With rev-vdW-DF2//r2SCAN+rVV10, we obtain for the reaction Sb(CH3)3(g) → Sb(CH3)2* + CH3* (dissociative adsorption) at neighbouring atoms of two dimers in one row (bare Si and bare Si) on otherwise H-covered Si(001)-2×1 (2.36 nm² cell) (remark: not checked against measurements) an E_ads before reaction (negative = bound) of -1.45 eV and an E(product) − E(separated reactants) of -2.98 eV. Calculations on the etch step (*Ge)2GeF2 + HCl(g) → (*Ge)GeClF2 + *GeH (HCl breaking the Ge-Ge back bond; once the site has reacted with 1 HF) on H/Ge(111) at a coverage of one H on every top-layer Ge atom (in-plane cell area of 1.25 nm²) with r2SCAN+rVV10 (remark: not checked against measurements) yield an adsorption energy E_ads before reaction (negative = exothermic) of -0.32 eV and an energy change on forming the product from the separated reactants of -0.18 eV. With HSE06-D3(BJ)//r2SCAN+rVV10, we obtain for the reaction O-Sn(OMe)3* + NH3 → O-Sn(NH2)(OMe)2* + MeOH (co-reactant's ligand exchange; following O-H* + Sn(OMe)4 → O-Sn(OMe)3* + MeOH; the grafted Sn is bonded to one O and one OH of the surface) on (101) face of α-cristobalite (SiO₂) bearing 4.9 single silanols (≡Si–OH) per square nanometre (simulation cell of area 1.63 nm²) (remark: not checked against measurements) an adsorption energy E_ads of the reactant (negative = exothermic) of -1.08 eV, a reaction energy after byproduct desorption, relative to the separated reactants of 0.29 eV, a net energy change from isolated reactants to isolated products at the most favorable site examined of 0.03 eV, a pre-desorption reaction energy E_rxn (vs. separated reactants) of -0.54 eV and a desorption energy E_des of the gaseous product of 0.83 eV. With RPBE//r2SCAN+rVV10, we obtain for the etch step (*N)SiF3 + H2O(g) → *NH + SiF3(OH)(g) (H2O breaking the last Si-N back bond; once the site has reacted with 2 HF) on Si₃N₄ (amorphous, surface NH₂: 4.3 nm⁻², surface NH: 4.3 nm⁻²) (Si site with initial Si-F bond lengths of 1.57, 1.58 and 1.59 Å and Si-N of 1.68 Å, cleavage of the 1.68 Å bond, 1.16 nm² surface cell) (remark: not checked against measurements; one patch of a glass that a learned potential made; one site of one small amorphous model; the reference surface relaxed to a lower form; the surface is metastable, as it has a lower form) an adsorption energy E_ads before reaction (negative = exothermic) of -0.23 eV.